First-principles data

harmonic transition-state theory on optB88-vdW//rev-vdW-DF2 run on surface reaction NH3(ads) + Cl(ads) → NH2(ads) + HCl(ads) on Si-terminated TiSi(210) (lattice parameters b < c < a) (remark: the same calculation in rev-vdW-DF2 missed its lab check on barriers; a lower minimum lies just before the saddle) finished: log₁₀(k_1/s⁻¹), forward step, per site with θ = 1 for each adsorbed reactant, T = 200 °C = -3.9, log₁₀(k_1/s⁻¹), forward step, per site with θ = 1 for each adsorbed reactant, T = 300 °C = -0.9, log₁₀(k_1/s⁻¹), forward step, per site with θ = 1 for each adsorbed reactant, T = 400 °C = 1.2
DD-r²SCAN run on wurtzite AlN in P63mc, Mg_Al-Si_Al associate, in its lowest form at each charge (remark: not checked against measurements) finished: transition level ε(+/0) measured from the VBM = 0.71 eV, rate of change with pressure of E_T − E_V for the (+1/0) level = -5 meV/GPa, pressure coefficient of the energy separation from the (+1/0) level up to the CBM = 49 meV/GPa
ωB97M-V//ωB97X-D3(BJ) run on the gas-phase ion-pair formation e⁻ + SeHPh → SePh⁺ + H⁻ + e⁻ (remark: not checked against measurements) finished: thermodynamic threshold energy at 0 K = 10.49 eV
r²SCAN+rVV10 run on one Ca atom on free-standing graphene with a single C vacancy whose 3 rim atoms are replaced by N (remark: this method missed its lab check) finished: adsorption energy at the most stable site, relative to the isolated atom (positive = bound) = 5.23 eV, penetration transition-state energy vs. free atom = 0.11 eV, ΔE at the most stable site vs. bulk Ca = -3.00 eV, transition-state energy for passing through the sheet, relative to bulk Ca = 2.35 eV, ΔE_min (ref. adatom on pristine sheet) = -4.04 eV, energy change from an adatom on the pristine sheet to the transition state for crossing the sheet = 1.30 eV
a collision-limit estimate on ωB97M-V//PBE0-D3(BJ) run on gas-phase reaction AlMe2(NHEt) → AlMe2 + NHEt (remark: not checked against measurements) finished: upper-bound log10 k(p→∞) at 200 °C, with k in s⁻¹ = -28.8, upper-bound log10 k(p→∞) at 300 °C, with k in s⁻¹ = -20.5, upper-bound log10 k(p→∞) at 400 °C, with k in s⁻¹ = -14.6
B2GP-PLYP-D3(BJ)//ωB97X-D3(BJ) run on gas-phase dissociation RuCpCl(CO) → RuCp(CO) + Cl (remark: not checked against measurements) finished: BDE at 0 K = 4.16 eV
r²SCAN run on InGaZnO4 (amorphous), O atom (bonded to 1 In, 1 Ga and 1 Zn; 2.59 Å from the defect) at an O vacancy holding one H (charge +1; as H on metal; the missing O was bonded to 2 Ga and 1 Zn; nearest metals Ga at 1.8 Å, Zn at 2.0 Å, Ga at 2.8 Å, In at 2.9 Å and In at 3.4 Å) (remark: not checked against measurements; a learned potential made the glass; includes a lasting rearrangement of the glass; without the cell's charged background, about 0.2 eV higher per unit of positive charge; with the core hole its sign may differ) finished: initial-state chemical shift of the O 1s binding energy from its mean in the defect-free film = 0.17 eV, O 1s binding energy shift without final-state effects, relative to the same atom in the absence of the defect = 0.06 eV
ωB97X-D3(BJ) run on gaseous MoCl(CO)2⁺, triplet, cation of: dicarbonylchloromolybdenum (remark: a ground state's spin is unsure) finished: ZPVE = 0.477 eV, ω_min (harmonic) = 86 cm⁻¹, largest harmonic wavenumber = 2244 cm⁻¹